DFT-HSE06 predicts that a sulfur–tellurium defect pair (S_Si–Te_Si) in diamond cubic Si (space group Fd-3m) (total magnetic moment 0 μB for q = +2 and 1 μB for q = +1) has a (2+/+) CTL above the VBM of 0.80 eV and a (2+/+) CTL below the CBM of 0.33 eV.
r²SCAN on r²SCAN+rVV10 geometries gives a surface Pt atom (bonded to 9 Pt, and to Ru of the adsorbate; 1.2 Å below the adsorbate-free surface's top heavy atom; one of 2 alike) beside the adsorbed product of the step RuCp2 → Ru(C5H5)* + C5H5* on Pt(111) slab with a p(2×2) array of O adatoms in threefold fcc positions (¼ monolayer) (0.94 nm⁻² coverage) (remark: the program warned about the relaxation's electronic state; the product may have lower forms) a ground-state QTAIM charge of Pt of -0.12 e and a Bader charge on core-ionised Pt, counting the hole's positive charge of -0.06 e.
DFT-r2SCAN predicts that a substitutional carbon impurity at the oxygen site in wurtzite ZnO (total magnetic moment 2 μB for q = 0 and 1 μB for q = -1) (remark: the carrier changes its orbital on the way; one charge would lose its carrier to a band; such barriers missed their lab check, and real ones can be far lower) has a classical barrier for electron capture at charge state 0 (configuration-coordinate diagram) of 0.16 eV, a Marcus electron-capture barrier, q = 0 of 0.16 eV and a Marcus barrier height for hole trapping at the defect with charge -1 of 0.24 eV.
DFT-PBEsol gives Ru (space group Fm-3m) ((001)[100] shear loading, all other σ_ij = 0) (remark: the same calculation in r2SCAN missed its lab check; in r2SCAN an instability sets in before the peak) an ideal shear strength τ_max (first peak of true stress vs. strain) of 39.4 GPa.
r²SCAN on HSE06 geometries gives a tin–oxygen defect pair (Sn_Hf–O_i) in m-HfO2 (charge +1, spin 1/2, about C1 symmetry, nucleus: O with 1 O at 1.37 Å and 2 Hf at 2.16 to 2.55 Å, part of the defect and with the most spin) (remark: in a test radical the isotropic part was over 25% off the all-electron value) an isotropic ¹⁷O hyperfine constant A_iso of -69.8 MHz and an anisotropic ¹⁷O hyperfine coupling constant b (A∥ = a + 2b) of -93.2 MHz.
rev-vdW-DF2//r²SCAN+rVV10 gives the reaction Al(CH3)3(g) → Al(CH3)2* + CH3* (dissociative adsorption; Al(CH3)2 goes to the N atom and CH3 to the In atom) at two bonded surface atoms (bare In and bare N) on InN(11-20) clean surface (periodic surface cell, 1.40 nm²) (remark: r2SCAN+rVV10 missed its lab check on barriers; the saddle covers only part of the step; the saddle may be that of another motion) an activation energy from the adsorbed state of 0.37 eV, an apparent activation energy (TS relative to the separated reactants) of -1.94 eV and a reverse barrier height E_b,rev of 0.27 eV.
LAK on r²SCAN geometries gives an O atom (bonded to 3 Ga at 1.83 to 2.09 Å) in non-crystalline In-Ga oxide of metal composition In:Ga = 1:5 (quenched sample no. 4, free of defects) (remark: such values missed their lab check; a learned potential made the glass; the sign means little, as η is near 1) a ¹⁷O NMR quadrupolar coupling parameter C_Q of 5.16 MHz.
r²SCAN ΔSCF on r²SCAN+rVV10 geometries gives a C atom (bonded to 2 F and 2 C; one of 4 alike) of intact adsorbed octafluorocyclobutane on bare AlN(10-10) (coverage 1.08 per nm²) (remark: its lab check passed, but had no case like this; less sure, as electrons probably drifted into a level that the hole pulls down) a binding energy E_b of the carbon 1s level with respect to the vacuum level of the surface without adsorbates (calibrated to one measured line) of 296.40 eV.
ωB97M-V/SMD//B3LYP-D4 with 12 explicit outer waters plus a DLPNO-CCSD(T) correction found without them gives the aqueous equilibrium [Pt(OH)4(H2O)2] + C2H2O4 ⇌ [Pt(C2O4)(OH)2(H2O)2] + 2 H2O (ligand, in any protonation state: oxalate) (remark: not checked against measurements, and ωB97M-V/SMD's mean absolute error on binding constants is 2.5 log units) a log K_eq at 25 °C of 8.7.
HSE06//r²SCAN+rVV10 predicts that GaN(10-10) with 2.0 × 10¹⁴ OH cm⁻² replaced by Cl, starting from one OH per top Ga and one H per top N (0.99 nm^2 surface supercell) has a valence band maximum of the slab's upper half relative to vacuum of -7.62 eV and an E_LUMO − E_vac for the upper half of the slab of -3.77 eV.
r²SCAN+rVV10 predicts that a parallel bilayer of Sb2Te3 with its upper layer shifted 1/6 of the cell's long diagonal from AbCaB BcAbC stacking (sites lettered from the bottom, anions in capitals, AbCaB CaBcA is at 1/3) (remark: not checked against measurements) has an energy relative to AbCaB CaBcA stacking of 91.16 meV per unit cell and an interlayer separation measured between the facing planes of atoms of 3.597 Å.
harmonic transition-state theory on rev-vdW-DF2 predicts that the reaction CH3N(CH3)CH2C(CH3)O* → CH3CCH2N(CH3)CH3* + O* on Al-terminated Ni2Al3(10-11) (remark: this method missed its lab check on barriers; the barrier may be far too high, as the path may not begin at the reactant's lowest pose) has a log10 of the forward rate constant in s⁻¹ at 200 °C of 3.7, a log10 of the forward rate constant in s⁻¹ at 300 °C of 5.4, a log10 of the forward rate constant in s⁻¹ at 400 °C of 6.6, a log10 of the reverse rate constant in s⁻¹ at 300 °C, per site at unit coverages of -7.4 and a log10 of the reaction probability per incident gas molecule at 300 °C of 0.0.
DFT-HSE06 predicts that Ti on Ga's site with added H near the interface of amorphous Al2O3 on β-Ga2O3(-201) (2.3 Å into the β-Ga2O3 from interface 1) (remark: one site in one model; its depth differs with its charge; not checked against measurements) has an energy released on binding a free H atom, with the defect in charge state +1 both before and after of 1.89 eV, an energy released on binding a free H atom, with the defect in charge state 0 both before and after of 0.61 eV, a binding energy (positive if bound) relative to a free H atom (Fermi level at the VBM of β-Ga2O3) of 5.25 eV, a binding energy (positive if bound) relative to a free H atom (Fermi level at mid-gap of β-Ga2O3) of 3.15 eV and a binding energy (positive if bound) relative to a free H atom (Fermi level at the CBM of β-Ga2O3) of 1.24 eV.
PBE0-D3(BJ) on r²SCAN+rVV10 geometries gives one H2O molecule in glassy As2Se3 (most stable site in a single supercell, center 2.77 Å from the nearest unperturbed host atom, shortest guest–host distance d(H–Se) = 2.38 Å) (remark: not checked against measurements; a learned potential made the glass) an insertion energy (from the gas phase, negative when bound) of -0.56 eV.
DFT-r2SCAN predicts that an O atom (neighbours Zn at 2.09 Å (which has 4 O), In at 2.10 Å (7 O), In at 2.13 Å (5 O), In at 2.14 Å (6 O); 3.76 Å from the defect) at interstitial H (charge -1; as H on metal; nearest metals Zn at 1.7 Å, Zn at 1.8 Å, Ga at 3.1 Å, Zn at 3.1 Å and Ga at 3.2 Å) in amorphous indium gallium zinc oxide with an atomic ratio of In:Ga:Zn = 3:2:1 (remark: such values missed their lab check; a learned potential made the glass; usually not the lowest form at this charge) has a ¹⁷O NMR quadrupolar coupling parameter C_Q of 2.70 MHz and an asymmetry parameter of the nuclear quadrupole interaction of 0.79.
DD-PBE0 predicts that interstitial Cl in amorphous In-Ga-Zn oxide (In:Ga:Zn = 3:1:1) (remark: a learned potential made the glass; not checked against measurements; a lower hop is often missed; one hop doesn't show how mobile it is) has a σ(E_m,min) over sites, Cl single hop, q = -1 of 0.53 eV.